Computed values

At the r²SCAN+U level, monoclinic Ag3Ni3PtO8 (C2/m, no. 12) shows a single-crystal elastic constant C44 of 8.9 GPa, a single-crystal elastic constant C55 of 6.1 GPa, a single-crystal elastic constant C66 of 54.9 GPa, a single-crystal elastic constant C15 of -0.4 GPa, a single-crystal elastic constant C25 of -5.7 GPa and a single-crystal elastic constant C35 of -12.2 GPa.
At the DFT-r2SCAN level, orthorhombic LaMg5Sn2 (Immm, no. 71) shows a single-crystal elastic constant C44 of 28.3 GPa, a single-crystal elastic constant C55 of 45.0 GPa and a single-crystal elastic constant C66 of 5.7 GPa.
At the DFT-r2SCAN level, monoclinic ZnTiNb2O8 (P2, no. 3) shows a single-crystal elastic constant C44 of 53.4 GPa, a single-crystal elastic constant C55 of 89.6 GPa, a single-crystal elastic constant C66 of 41.2 GPa, a single-crystal elastic constant C15 of 0.8 GPa, a single-crystal elastic constant C25 of -11.5 GPa and a single-crystal elastic constant C35 of -0.1 GPa.
At the DFT-r2SCAN level, Y2Si9B36C (Cm) shows a single-crystal elastic constant C11 of 367 GPa, a single-crystal elastic constant C12 of 47.9 GPa, a single-crystal elastic constant C13 of 92.2 GPa, a single-crystal elastic constant C22 of 397 GPa, a single-crystal elastic constant C23 of 75.8 GPa and a single-crystal elastic constant C33 of 360 GPa.
At the DFT-r2SCAN level, tetragonal LaIrGeSi2 (I4mm, no. 107) shows a single-crystal elastic constant C11 of 221 GPa, a single-crystal elastic constant C12 of 68.0 GPa, a single-crystal elastic constant C13 of 77.4 GPa, a single-crystal elastic constant C33 of 221 GPa, a single-crystal elastic constant C44 of 61.4 GPa and a single-crystal elastic constant C66 of 64.0 GPa.
At the DFT-r2SCAN level, ScPt2Si2 (C2/m) shows a single-crystal elastic constant C46 of -10.3 GPa.
According to DFT-r2SCAN, Zr3Zn2Al3 (Cmcm) has a single-crystal elastic constant C11 of 178 GPa, a single-crystal elastic constant C12 of 81.6 GPa, a single-crystal elastic constant C13 of 85.5 GPa, a single-crystal elastic constant C22 of 226 GPa, a single-crystal elastic constant C23 of 42.1 GPa and a single-crystal elastic constant C33 of 215 GPa.
According to DFT-r2SCAN, orthorhombic La3MgZn (Cmcm, no. 63) has a single-crystal elastic constant C11 of 69.8 GPa, a single-crystal elastic constant C12 of 24.8 GPa, a single-crystal elastic constant C13 of 10.0 GPa, a single-crystal elastic constant C22 of 47.6 GPa, a single-crystal elastic constant C23 of 24.4 GPa and a single-crystal elastic constant C33 of 68.0 GPa.
At the DFT-r2SCAN level, orthorhombic MoNiPt (Imm2, no. 44) shows a single-crystal elastic constant C11 of 475 GPa, a single-crystal elastic constant C12 of 216 GPa, a single-crystal elastic constant C13 of 135 GPa, a single-crystal elastic constant C22 of 366 GPa, a single-crystal elastic constant C23 of 239 GPa and a single-crystal elastic constant C33 of 471 GPa.
According to DFT-r2SCAN, tetragonal YScPdZn (P4mm, no. 99) has a single-crystal elastic constant C11 of 131 GPa, a single-crystal elastic constant C12 of 67.8 GPa, a single-crystal elastic constant C13 of 64.0 GPa, a single-crystal elastic constant C33 of 129 GPa, a single-crystal elastic constant C44 of 35.6 GPa and a single-crystal elastic constant C66 of 47.4 GPa.
At the DFT-r2SCAN level, Ag2TiTe3O12 (C2/m) shows a single-crystal elastic constant C11 of 255 GPa, a single-crystal elastic constant C12 of 66.7 GPa, a single-crystal elastic constant C13 of 91.6 GPa, a single-crystal elastic constant C22 of 247 GPa, a single-crystal elastic constant C23 of 62.4 GPa and a single-crystal elastic constant C33 of 254 GPa.
According to r²SCAN+rVV10, hexagonal CaSb (P63/mmc, no. 194) has a single-crystal elastic constant C11 of 70.3 GPa, a single-crystal elastic constant C12 of 35.4 GPa, a single-crystal elastic constant C13 of 17.6 GPa, a single-crystal elastic constant C33 of 105 GPa and a single-crystal elastic constant C44 of 24.2 GPa.
According to DFT-r2SCAN, monoclinic CuZnGa2 (P21/m, no. 11) has a single-crystal elastic constant C11 of 110 GPa, a single-crystal elastic constant C12 of 81.4 GPa, a single-crystal elastic constant C13 of 62.3 GPa, a single-crystal elastic constant C22 of 123 GPa, a single-crystal elastic constant C23 of 53.3 GPa and a single-crystal elastic constant C33 of 175 GPa.
According to r²SCAN+rVV10, 3R-TaS2 (R3m) has a single-crystal elastic constant C11 of 213 GPa, a single-crystal elastic constant C12 of 66.2 GPa, a single-crystal elastic constant C13 of 7.3 GPa, a single-crystal elastic constant C33 of 46.9 GPa, a single-crystal elastic constant C44 of 11.5 GPa and a single-crystal elastic constant C14 of 2.8 GPa.
According to DFT-r2SCAN, tetragonal Ca4GaSb (P4/mmm, no. 123) has a single-crystal elastic constant C11 of 60.1 GPa, a single-crystal elastic constant C12 of 23.7 GPa, a single-crystal elastic constant C13 of 13.6 GPa, a single-crystal elastic constant C33 of 70.5 GPa, a single-crystal elastic constant C44 of 18.5 GPa and a single-crystal elastic constant C66 of 29.3 GPa.
At the DFT-r2SCAN level, cubic Ti6PtAu (Pm-3, no. 200) shows a single-crystal elastic constant C11 of 272 GPa, a single-crystal elastic constant C12 of 93.8 GPa and a single-crystal elastic constant C44 of 65.2 GPa.
According to DFT-r2SCAN, orthorhombic MnRh6Al5 (Cmmm, no. 65) has a single-crystal elastic constant C11 of 366 GPa, a single-crystal elastic constant C12 of 122 GPa, a single-crystal elastic constant C13 of 138 GPa, a single-crystal elastic constant C22 of 368 GPa, a single-crystal elastic constant C23 of 136 GPa and a single-crystal elastic constant C33 of 352 GPa.
According to DFT-r2SCAN, tetragonal NbIr4Zn3 (P4/mmm, no. 123) has a single-crystal elastic constant C11 of 395 GPa, a single-crystal elastic constant C12 of 129 GPa, a single-crystal elastic constant C13 of 210 GPa, a single-crystal elastic constant C33 of 324 GPa, a single-crystal elastic constant C44 of 126 GPa and a single-crystal elastic constant C66 of 75.9 GPa.
At the DFT-r2SCAN level, orthorhombic Cu3Zn2Ga (Cmmm, no. 65) shows a single-crystal elastic constant C44 of 94.9 GPa, a single-crystal elastic constant C55 of 96.6 GPa and a single-crystal elastic constant C66 of 15.1 GPa.
At the DFT-r2SCAN level, triclinic La3Re2O9 (P-1, no. 2) shows a single-crystal elastic constant C11 of 247 GPa, a single-crystal elastic constant C12 of 101 GPa, a single-crystal elastic constant C13 of 107 GPa, a single-crystal elastic constant C22 of 195 GPa, a single-crystal elastic constant C23 of 107 GPa and a single-crystal elastic constant C33 of 230 GPa.
At the r²SCAN+rVV10 level, orthorhombic Cs2RbAlAs2 (Ibam, no. 72) shows a single-crystal elastic constant C44 of 8.7 GPa, a single-crystal elastic constant C55 of 14.0 GPa and a single-crystal elastic constant C66 of 4.7 GPa.
At the DFT-r2SCAN level, triclinic Ni2PtSe4 (P-1, no. 2) shows a single-crystal elastic constant C44 of 42.7 GPa, a single-crystal elastic constant C55 of 37.8 GPa, a single-crystal elastic constant C66 of 46.6 GPa, a single-crystal elastic constant C14 of -18.5 GPa, a single-crystal elastic constant C15 of 10.5 GPa and a single-crystal elastic constant C16 of 3.3 GPa.
At the DFT-r2SCAN level, orthorhombic RbTeF5 (Pnma, no. 62) shows a single-crystal elastic constant C44 of 9.1 GPa, a single-crystal elastic constant C55 of 7.7 GPa and a single-crystal elastic constant C66 of 13.6 GPa.
At the DFT-r2SCAN level, orthorhombic AlSiAs3 (Pnma, no. 62) shows a single-crystal elastic constant C44 of 51.9 GPa, a single-crystal elastic constant C55 of 59.9 GPa and a single-crystal elastic constant C66 of 47.1 GPa.